{"formula": "schafarzikite-type MgSb₂O₄", "xc": "r2SCAN meta-GGA", "energy of formation [eV/atom]": -1.9}
{"formula": "AgCu₃In₄Te₈", "sg": "P1", "xc": "r²SCAN+rVV10", "energy of formation [eV/atom]": -0.3}